First-principles data

Crystal, System, Theory, Remark, Result
Si dangling bond (backed by two Si and one O) with added O near the interface of HfO2/SiO2 on Si(001), "0.6 Å into the Si from interface 1, the upper (001) face of Si against SiO2", TASK, one site in one model; one charge is only metastable; a lower structure may be missing; the passivant also bonds to other atoms; the same calculation in HSE06 missed its lab check, "E_t − E_v (0/-1), Si -0.14 eV"
B on Si's site with added H near the interface of SiO2 on Si(001) (model 2), 8.0 Å into the Si from interface 1, HISS, one site in one model; one charge is only metastable; the passivant doesn't stay bonded at the defect; its depth differs with its charge; the same calculation in HSE06 missed its lab check, "E_t − E_v (0/-2), Si 1.70 eV; E_t − E_v (-1/-2), Si 1.72 eV"
interstitial H near the interfaces of Hf₀.₅Zr₀.₅O₂ on an interfacial SiO₂ layer on Si(001), "1.7 Å into the amorphous SiO2 from interface 2, the first interface of SiO2 with Hf0.5Zr0.5O2, bonded to 1 O at charge +1, bonded to 2 Hf at charge -1", HISS, one site in one model; its depth differs with its charge; the same calculation in HSE06 missed its lab check, "E_t − E_v (+1/-1), Si 0.70 eV"
V_N + 2H defect close to the Si₃N₄/Si(001) interface, 0.3 Å into the amorphous Si3N4 from interface 1, TASK, one site in one model; one charge is only metastable; the glass itself may hold the carrier; the passivant doesn't stay bonded at the defect; a nearby site is lower; a lower state of another sort isn't counted; includes a wider rearrangement of the stack; the same calculation in HSE06 missed its lab check, "E_t − E_v (0/-1), Si -0.49 eV"
hafnium on the silicon site near the HfO₂/silicon(001) interface, "1.3 Å into the Si from interface 2, the lower (001) face of Si against HfO2, at a site bonded to 4 Si", TASK, one site in one model; one charge is only metastable; includes a wider rearrangement of the stack, "E_t − E_v (0/-1), Si 1.20 eV; E_t − E_v (0/-2), Si 1.07 eV"
a regular Si-Si bond with added N near the interface of Si4O5N2 on Si(001), 0.1 Å into the amorphous Si4O5N2 from interface 2, HISS, one site in one model; the defect moves or rebonds away from this site; the same calculation in HSE06 missed its lab check, "E_t − E_v (+1/0), Si 0.47 eV; E_t − E_v (0/-1), Si 0.87 eV"